Computed values

Crystal  Space group  Functional  Remark  Enthalpy of mixing ΔH_mix from the Immm end members Cs2CaClI3 and Rb2CaClI3 [meV atom⁻¹]
CaRbCsClI3  Imm2  r2SCAN meta-GGA  doubtful: the cell and its end members may not have kept one structure  0.679